monoclinic BeCd3Zn6S10 in #6 / DFT (PBEsol) / CBM effective mass: 0.17 m₀
tetragonal ordered Cs0.5Rb1.5PdH4 in #81, at 1 gigapascals / HLE17 / CBM effective mass: 1.17 m₀
tetragonal Ga2Te5 in #87, shear strain of +1.12% between the [001] and [100] directions / r2SCAN meta-GGA (remark: doubtful) / CBM effective mass: 0.21 m₀
rhombohedral TlAu2BiCl6 in #148 / DFT (PBEsol) (remark: doubtful: it relaxed to a cell whose proportions differ from the given one's by over 8%) / CBM effective mass: 0.44 m₀